Calculated properties

[r2SCAN+U] LaCrO3 (R-3c), at 300 K: phononic part of the thermal conductivity = 3.8 W/(m K), lattice contribution to thermal conductivity in the isotopically pure limit = 3.8 W/(m K), lattice thermal conductivity κ_L for 100 nm grains = 3.4 W/(m K), phononic thermal diffusivity = 1.4 mm²/s, C_V per unit volume = 2.77 MJ/(m³ K), heat-capacity-weighted anharmonic linewidth (% of frequency) = 2.7 [expt.: LaCrO3 (perovskite, Pnma): thermal conductivity 0.04 W/(cm K)]
[r²SCAN] Zr3Zn3N (Fd-3m) (remark: without LO-TO splitting): ω_max(Γ) = 536 cm-1
[r²SCAN] MgZn3S4 (Pm): strongest infrared line wavenumber = 263 cm-1, integrated intensity of the strongest infrared absorption band = 417 km/mol, total infrared absorption intensity = 2402 km/mol, ω_LO,max = 400 cm-1
[r²SCAN] B2 NiIn: superconducting transition temperature for μ* = 0.10 = 0.27 K, superconducting transition temperature for μ* = 0.16 = 0.00 K
[r²SCAN] Cs3MnO3 (P-1): calculated bandgap energy = 1.80 eV
[PBEsol + SOC] Nb2AuSn (I4/mmm): ω_p (E ∥ a) = 4.9 eV, ħω_p,c = 3.4 eV
[HSE06 + SOC] Sr2CuGaO3S (P4/nmm), hole carriers: S at carrier concentration 1e+18 cm⁻³ and T = 600 K = 654 μV/K, S at carrier concentration 1e+19 cm⁻³ and T = 600 K = 456 μV/K, S at carrier concentration 1e+20 cm⁻³ and T = 600 K = 257 μV/K, S at carrier concentration 1e+21 cm⁻³ and T = 600 K = 72 μV/K
[r2SCAN+rVV10 and r2SCAN] Cu3NbTe3Se (R3m) (remark: signs depend on the cell's orientation): e15 component of the piezoelectric stress tensor = 0.08 C/m2, e22 component of the piezoelectric stress tensor = 0.06 C/m2, e31 component of the piezoelectric stress tensor = 0.02 C/m2, e33 component of the piezoelectric stress tensor = -0.18 C/m2
[r2SCAN + SOC] BaZnAsF (P4/nmm) (remark: The undoped crystal's own electrons and holes change the coefficient by 10 μV/K or more up to 10¹⁸ per cm³ at 600 K and up to 10¹⁹ at 900 K, and the second set's often at heavier doping and lower temperature too. Those values, of which some even have their sign reversed, hang on the gap, and on giving electrons and holes the same relaxation time. r2SCAN usually makes a gap too narrow. HSE06 gives these bands a gap of 0.91 eV): undoped electrical conductivity over relaxation time along the a axis at 300 K = 0.00025 ×10¹⁸ per Ω m s, undoped electrical conductivity over relaxation time along the a axis at 600 K = 0.081 ×10¹⁸ per Ω m s, undoped electrical conductivity over relaxation time along the a axis at 900 K = 0.70 ×10¹⁸ per Ω m s, intrinsic c-axis conductivity per unit relaxation time (σ_c/τ) at T = 300 K = 9.8e-06 ×10¹⁸ per Ω m s, intrinsic c-axis conductivity per unit relaxation time (σ_c/τ) at T = 600 K = 0.0022 ×10¹⁸ per Ω m s, intrinsic c-axis conductivity per unit relaxation time (σ_c/τ) at T = 900 K = 0.014 ×10¹⁸ per Ω m s
[r²SCAN] Ca3RuO6 (P21/c): average phonon frequency ⟨ω⟩ = 323 cm-1, T_D derived from the average phonon frequency = 619 K, largest frequency gap in the phonon band structure = 33 cm-1, zero-point vibrational energy = 60.0 meV/atom, specific heat at constant volume at 298 K = 0.630 J/g·K
[r2SCAN+U] LaNiB3O7 (Cmme): magnetic moment per atom = 0.00 Bohr magnetons per atom
[r2SCAN + SOC] Sb2Te5 (C2/m), hole carriers (remark: The undoped crystal's own electrons and holes change the coefficient by 10 μV/K or more up to 10¹⁹ per cm³ at 600 K and up to 10¹⁹ at 900 K, and the second set's often at heavier doping and lower temperature too. Those values, of which some even have their sign reversed, hang on the gap, and on giving electrons and holes the same relaxation time. r2SCAN usually makes a gap too narrow. HSE06 gives these bands a gap of 0.49 eV): S at carrier concentration 1e+18 cm⁻³ and T = 600 K = 13 μV/K, S at carrier concentration 1e+19 cm⁻³ and T = 600 K = 297 μV/K, S at carrier concentration 1e+20 cm⁻³ and T = 600 K = 155 μV/K, S at carrier concentration 1e+21 cm⁻³ and T = 600 K = 43 μV/K